Crystal  Symmetry  System  Theory  Remark  Energy relative to the parallel start [meV per Mn atom]
orthorhombic Mn2C  Pnnm, no. 58  up-up-down-down spin configuration  DFT-r2SCAN  doubtful  127.5